First-principles data

When rubidium carbide (RbC8) in P6/mmm ((0001)-plane biaxial strain: +2%) is calculated with GGA-PBE, the D(E) averaged from about 0.2 eV below to about 0.2 eV above EF is 0.246 states/eV per atom and the average in-plane normal stress (+ tensile, − compressive) is 11.46 GPa. We ran LDA on intermetallic CuNi2AuSn2 in P-3m1 (lattice parameters set to CuPd2AuSn2 values) and found that its D(E) averaged from about 0.2 eV below to about 0.2 eV above EF is 0.423 states/eV per atom. When In2CTe in R-3m (at 0.5 GPa) is calculated with RPBE, the D(E) averaged from about 0.2 eV below to about 0.2 eV above EF is 0.327 states/eV per atom and the mean magnitude of the group velocity on the Fermi surface is 8.086 10⁵ m/s. We ran GGA-PBE on a 2D sheet of SSeTi (remark: doubtful) and found that its D(E) averaged from about 0.2 eV below to about 0.2 eV above EF is 0.184 states/eV per atom. We ran LDA on molybdenum rhenium sulfide (MoReS4) in P-6m2 and found that its D(E) averaged from about 0.2 eV below to about 0.2 eV above EF is 0.521 states/eV per atom. We ran GGA-PBE on 1T-PtSe2 ((0001)-plane biaxial strain: +0.5%) and found that its D(E) averaged from about 0.2 eV below to about 0.2 eV above EF is 0.231 states/eV per atom and its mean magnitude of the group velocity on the Fermi surface is 4.806 10⁵ m/s. We ran GGA-PBEsol on lithium antimonide (LiSb2) in Cmcm and found that its D(E) averaged from about 0.2 eV below to about 0.2 eV above EF is 0.363 states/eV per atom. When zirconium ruthenium silicide (ZrRuSi) in P-62m is calculated with LDA, the D(E) averaged from about 0.2 eV below to about 0.2 eV above EF is 0.442 states/eV per atom. When intermetallic WTiIr2Co4 in Amm2 is calculated with r²SCAN, the D(E) averaged from about 0.2 eV below to about 0.2 eV above EF is 0.678 states/eV per atom. We ran r²SCAN on CIn2OTi4 in P-3m1 and found that its D(E) averaged from about 0.2 eV below to about 0.2 eV above EF is 0.528 states/eV per atom. When lead palladium cobalt oxide (PbPdCo2O4) in P2/m (uniaxial strain ∥ [010]: +1.5%, transverse dimensions constant) is calculated with GGA-PBEsol (remark: doubtful), the D(E) averaged from about 0.2 eV below to about 0.2 eV above EF is 0.317 states/eV per atom. When TaMnGe4 in C2/m (-1.2% uniaxial strain along [010]) is calculated with GGA-PBEsol, the D(E) averaged from about 0.2 eV below to about 0.2 eV above EF is 0.407 states/eV per atom, the near-EF spin polarization is 9.83 %, the largest atomic spin magnetic moment is 1.286 μB, the strain energy Es is 1.166 meV per atom and the stress along the uniaxial loading direction (positive for tension) is -1.911 GPa.